Calculated properties

DFT (PBE) gives a Ru2GaP(100) slab (P2_1) (9.5 Å film) a computed band gap of 0.00 eV.
DFT (PBEsol) gives RuCoAl2 (P4/mmm) a lattice constant a of 2.910 Å, a lattice constant c of 5.801 Å, a density of 7.234 g/cm³, a mean distance to the nearest neighbour of 2.503 Å and a shortest distance between two atoms of 2.489 Å.